Computed values

trigonal Al2AsSb [P3m1], -2% equibiaxial strain in (0001); DFT (PBEsol); energy relative to the unstrained cell: 8.960 meV/atom; mean in-plane stress, positive in tension: -2.847 GPa
dhcp Co [P63/mmc]; r2SCAN+rVV10; net magnetic moment: 1.78 μB/atom; vs experiment: Co (fcc, Fm-3m): saturation moment per atom 1.75 μB
tetragonal Hg2STe [P-4m2], [001] axis strained uniaxially by +0.5%; DFT-LDA; energy relative to the unstrained cell: 0.060 meV/atom; uniaxial stress, positive in tension: 0.132 GPa
rhombohedral B6O [R-3m], [0001] axis strained uniaxially by -3%; DFT (PBEsol) (remark: doubtful); hole mass (harmonic mean over directions): 0.512 m_e
BaTiS3 [R3m]; DFT (PBEsol); density: 4.278 g/cm³; mean distance to the nearest neighbour: 2.501 Å; lattice constant a: 6.752 Å; lattice constant c: 8.300 Å; shortest distance from Ti to another atom: 2.292 Å
rhombohedral scandium bismuth aluminum oxide ScBiAl2O6 [R3], +1.6% [0001] uniaxial strain, lateral dimensions fixed; DFT (PBE); static dielectric constant: 28.3
tetragonal scandium indium nitride ScInN2 [P4/mmm]; DFT (PBE); shear modulus (Hill average): 111.5 GPa; Young's modulus (Hill average): 276.5 GPa; elastic constant C11: 354.2 GPa; elastic constant C12: 66.90 GPa; elastic constant C13: 120.1 GPa
trigonal cadmium zinc telluride CdZnTe2 [P3m1], under an applied pressure of 1.5 GPa; DFT (PBEsol); mean electron effective mass: 0.08 m_e
rhombohedral TiCoGe2Si2 [R3m]; DFT (PBE); lattice constant a: 3.713 Å; lattice constant c: 23.60 Å; density: 5.448 g/cm³; mean distance to the nearest neighbour: 2.399 Å
beta-Si3N4, under an applied pressure of 5 GPa; HSE06@PBE; calculated band gap: 5.87 eV; vs experiment: Si3N4 (amorphous) at ambient pressure: band gap 5.0 eV (stoichiometric)
cubic W2MoCo intermetallic [Fm-3m], [111] axis strained uniaxially by +0.8%; SevenNet-0 (machine-learned potential); energy relative to the unstrained cell: 0.309 meV/atom; uniaxial stress, positive in tension: 0.840 GPa
hexagonal Hf5CuSn3 intermetallic [P63/mcm]; PET-OMat-S (machine-learned potential); formation energy: -0.39 eV/atom